Calculated properties

crystal, case, theory, remark, result
the reaction NO* → N* + O* on Ir(100), -, r²SCAN+rVV10//rev-vdW-DF2, the same calculation in rev-vdW-DF2 missed its lab check, activation barrier from the adsorbed reactant 0.23 eV
the reaction Ru(acac)(CO)2* → Ru(CO)2* + acac* on Ru(10-15), acac: acetylacetonate, optB88-vdW//rev-vdW-DF2, "the same calculation in rev-vdW-DF2 missed its lab check; the barrier may be too low, as DFT didn't follow the whole path", activation barrier from the adsorbed reactant 0.32 eV
reaction Me-amd* → CH3CNCH3* + CH3N* on Al/Cu-terminated θ-CuAl2(101), "Me-amd: N,N'-dimethylacetamidinate", rev-vdW-DF2, this method missed its lab check, activation barrier from the adsorbed reactant 1.09 eV
reaction Rh(C2H4)2(acac)* → Rh(CH3C(O)CHC(CH2)O)(C2H4)2* + H* on Rh(111) precovered with 10.2 H per nm², "1.57 nm² cell, acac: acetylacetonate", optB88-vdW//rev-vdW-DF2, the same calculation in rev-vdW-DF2 missed its lab check on clean surfaces' barriers, "activation barrier from the adsorbed reactant 0.61 eV; energy of the transition state less that on the clean surface, both relative to the gas 0.38 eV"
dissociation of adsorbed CH2NH2 into CHNH2* and H* on Si-terminated Mo5Si3(110), -, rev-vdW-DF2, this method missed its lab check, activation barrier from the adsorbed reactant 0.87 eV
dissociation of adsorbed CH3C(CH)OH into CH3C(CH)O* and H* on Al-terminated NiAl(100), -, r²SCAN+rVV10//rev-vdW-DF2, the same calculation in rev-vdW-DF2 missed its lab check, activation barrier from the adsorbed reactant 0.31 eV
the reaction AlH(CH3)Cl* → AlHCl* + CH3* on Al/Ru-terminated RuAl(110), -, optB88-vdW//rev-vdW-DF2, "the same calculation in rev-vdW-DF2 missed its lab check; only an estimate, as no saddle converged", activation barrier from the adsorbed reactant 0.28 eV; energy of the transition state relative to the gas-phase reactant -2.54 eV
cleavage of Si2Cl6* into SiCl2SiCl3* + Cl* on a CoSi2(111) slab terminated by Si and pre-covered by 3.6 CO per nm², 1.12 nm² cell, r²SCAN+rVV10//rev-vdW-DF2, the same calculation in rev-vdW-DF2 missed its lab check on clean surfaces' barriers, "activation barrier from the adsorbed reactant 1.42 eV; energy of the transition state relative to the gas-phase reactant 0.78 eV; energy of the transition state less that on the clean surface, both relative to the gas 0.46 eV"
reaction CH2NH2* → CH2* + NH2* on Al/Cu-terminated η2-CuAl(001) (axes b < c < a), -, RPBE//rev-vdW-DF2, -, activation barrier from the adsorbed reactant 1.55 eV
MoO2Br2* → MoO2Br* + Br* on Mo(110) precovered with 3.6 C2H5/nm², 1.12 nm² cell, optB88-vdW//rev-vdW-DF2, "the same calculation in rev-vdW-DF2 missed its lab check on clean surfaces' barriers; the layer rearranges into a higher form than its reference, and a lower one may exist; the saddle has no imaginary mode on a rigid slab", activation barrier from the adsorbed reactant 0.40 eV
reaction Hf(CH3O)(MeCp)* → Hf(CH3O)* + (MeCp)* on Si-terminated HfSi(210) (axes b < c < a), -, rev-vdW-DF2, this method missed its lab check; DFT didn't follow the whole path, activation barrier from the adsorbed reactant 2.08 eV
reaction Pt(CH3)3(Cp)* → Pt(CH3)3* + (Cp)* on Si-terminated PtSi(011) (axes b < a < c) precovered with 3.8 N(CH3)2 per nm², 1.58 nm² cell, r²SCAN+rVV10//rev-vdW-DF2, the same calculation in rev-vdW-DF2 missed its lab check on clean surfaces' barriers; DFT didn't follow the whole path, activation barrier from the adsorbed reactant 0.99 eV; energy of the transition state relative to the gas-phase reactant 0.39 eV